DFT results

HSE06 run on nitrogen vacancy near the Al2O3/Al0.25Ga0.75N(0001) interface, depth 1.5 Å in Al0.25Ga0.75N from interface 1 (Ga-polar (0001) Al0.25Ga0.75N/Al2O3), site with 1 Al and 3 Ga neighbours (remark: one site in one model; one charge is only metastable; the defect moves or rebonds away from this site; this method missed its lab check) finished: defect level (+1/-1) above EV of a-Al2O3 = 3.97 eV, (+1/-1) charge transition level below the CBM of amorphous Al2O3 = 1.47 eV
r²SCAN run on an O vacancy near the interface of amorphous Al2O3 on amorphous SiO2, 1.2 Å into the amorphous Al2O3 from interface 1, at a site bonded to 3 Al (remark: one site in one model; a nearby site is lower; a lower state of another sort isn't counted; includes a wider rearrangement of the stack; a lower structure may be missing; the same calculation in HSE06 missed its lab check) finished: defect level (+2/0) above EV of a-Al2O3 = 2.81 eV
HSE06 run on interstitial hydrogen near the interface between amorphous Al2O3 and the underlying amorphous In3GaZn2O8, 5.8 Å from interface 1 in a-Al2O3, bonded to 1 O for q = +1 and to 2 Al for q = -1 (remark: one site in one model; one charge is only metastable; its depth differs with its charge; this method missed its lab check) finished: defect level (+1/-1) above EV of a-Al2O3 = 3.64 eV, (+1/-1) charge transition level below the CBM of amorphous Al2O3 = 1.80 eV
HSE06 run on Ga vacancy near the interface of Al2O3 on GaN(0001), 4.2 Å inside GaN from its N-polar (000-1) interface with Al2O3 (interface 2), bonded to 4 N (remark: one site in one model; this method missed its lab check) finished: defect level (-1/-2) above EV of a-Al2O3 = 3.28 eV, (-1/-2) charge transition level below the CBM of amorphous Al2O3 = 2.16 eV, thermodynamic charge-state transition energy (-2/-3) from the valence band top of GaN = 2.19 eV, energy from the -2/-3 defect transition level up to the GaN CBM = 1.02 eV, defect level (-2/-3) above EV of a-Al2O3 = 3.67 eV, (-2/-3) charge transition level below the CBM of amorphous Al2O3 = 1.77 eV
HSE06 run on O vacancy near the amorphous-Al2O3/bixbyite-In2O3(001) interface, interface 1, depth 0.1 Å into a-Al2O3, CN(Al) = 2, CN(In) = 2 (remark: one site in one model; one charge is only metastable; a nearby site is lower; a lower state of another sort isn't counted; includes a wider rearrangement of the stack; not converged with the cell's size; a lower structure may be missing; this method missed its lab check) finished: defect level (+2/0) above EV of a-Al2O3 = 2.84 eV, (+2/0) charge transition level below the CBM of amorphous Al2O3 = 2.60 eV
HSE06 run on O vacancy close to the Ge(001)/Al2O3 interface, 3.4 Å into amorphous Al2O3 from interface 2, the lower (001) face of Ge against Al2O3, site bonded to 3 Al (remark: one site in one model; one charge is only metastable; a nearby site is lower; a lower state of another sort isn't counted; includes a wider rearrangement of the stack; not converged with the cell's size; a lower structure may be missing; this method missed its lab check) finished: defect level (+2/0) above EV of a-Al2O3 = 3.22 eV, (+2/0) charge transition level below the CBM of amorphous Al2O3 = 2.22 eV